DFT results

Within r²SCAN, orthorhombic Mg3PdAl (Pmmn, orthorhombic) is found to have a DOS near EF (about ±0.4 eV) of 0.349 states/eV per atom. the orthorhombic In2AlAs3 (110) surface (Cmc21, orthorhombic) (12.4 Å thick film) was studied in GGA-PBEsol, where its surface energy per unit area equals 0.6 J/m^2. the tetragonal BaPd2InGe (100) surface (P4/nmm, tetragonal) (9.0 Å thick film) was studied in WC (remark: doubtful), where its DOS near EF (about ±0.2 eV) equals 0.741 states/eV per atom. Within r²SCAN, a neutral Cd vacancy (site 2 of 4) in Cd4SnS3Te2 (Cm) (30-atom cell, from the pure elements) is found to have a formation enthalpy of 1.0 eV. Within HSE, the orthorhombic Ca6IrAg5 (100) surface (Cmmm, orthorhombic) (7.6 Å thick film) (remark: doubtful: it includes the strain energy of another functional's geometry) is found to have a surface energy per unit area of 0.6 J/m^2. the tetragonal Sr2MnO3Cl (100) surface (P4/nmm, tetragonal) (5.8 Å thick film) was studied in r2SCAN+rVV10, where its largest atomic spin magnetic moment equals 3.402 μB. Within HSE, a Zn-on-Si substitution (8-fold site) in tetragonal CaNi4Si6 (I-42m, tetragonal) (1 of 18 replaced) is found to have a DOS near EF (about ±0.4 eV) of 0.264 states/eV per atom. the monoclinic Cu2Ge3O8 (100) surface (C2/m, monoclinic) (4.8 Å thick film) was studied in HSE (remark: not the ground state), where its largest atomic spin magnetic moment equals 0.744 μB. Within HSE, cubic Sb4SiS8 (F-43m, cubic) is found to have a median optical transition energy E_med of 4.718 eV. triclinic SrSbVO5 (P-1, triclinic) was studied in GGA-PBEsol, where its atomic volume equals 15 Å3/atom. Within GGA-PBEsol, a neutral Ge monovacancy (site 3 of 4) in monoclinic SnGe4Se4Te (Cm, monoclinic) (30 atoms per supercell, pure elements as reference) is found to have a formation enthalpy of 0.5 eV. The (10-10) surface of BaAu5 (P6/mmm) (12.0 Å film) was studied in SevenNet-l3i5 (machine-learned potential), where its surface energy per unit area equals 0.6 J/m^2. Within r2SCAN+rVV10, the monoclinic PbCdSn2Te4 (010) surface (C2/m, monoclinic) (8.8 Å thick film) is found to have a surface energy per unit area of 0.4 J/m^2. Within r2SCAN+D3(BJ), a neutral vanadium monovacancy (site 1 of 2) in monoclinic W2V2S7Se (Cm, monoclinic) (24 atoms per supercell) (remark: doubtful: the cell, or its vacuum, may be too small for this result) is found to have an average outward displacement of the defect's nearest neighbors of 0.120 Å and a greatest distance moved by any host atom of 0.640 Å. trigonal Pb7Ga2 (P-31m, trigonal) was studied in OFR2, where its atomic volume equals 28 Å3/atom. The (100) surface of Ag5Cu3 (C2/m) (9.0 Å film) was studied in GGA-PBEsol, where its WF equals 4.4 eV. the orthorhombic NiSi2P3 (100) surface (Imm2, orthorhombic) (5.2 Å thick film) was studied in DFT-LDA, where its WF equals 5.4 eV. Within DFT-LDA, tetragonal Sr2Ca3Bi2O2 (P-4m2, tetragonal) is found to have a polycrystalline transverse sound velocity of 2.366 km/s and a ΘD (elastic) of 270.0 K. Within r2SCAN+D3(BJ), TaWS2Se2 (Cm) is found to have a ΔHf of -0.9 eV atom⁻¹. Within r²SCAN, the (10-11) surface of Ti2V2W3 (R-3m) (3.7 Å film) is found to have an average nearest-neighbour interatomic distance of 2.453 Å, a slab thickness between the outermost nuclei of 3.030 Å and a smallest interatomic separation of 2.353 Å. Within PET-OMAD-S (machine-learned potential), Ge substituting for Ga (site 1 of 3) in Ga3AlP2Sb2 (R3m) (1 in 12) is found to have an energy of substitution of 1.0 eV. Within r²SCAN, a neutral Au-on-Ge antisite defect (4-fold site) in tetragonal Ba2Au5Ge3 (P-4m2, tetragonal) (30 atoms per supercell) is found to have a DOS near EF (about ±0.4 eV) of 0.339 states/eV per atom. Within DFT-LDA, In2MnZr2S6 (C2/m) (remark: not the ground state) is found to have a largest atomic spin magnetic moment of 4.213 μB. Within r²SCAN, the hexagonal YRu2 (10-10) surface (P63/mmc, hexagonal) (13.5 Å thick film) is found to have a WF of 3.0 eV.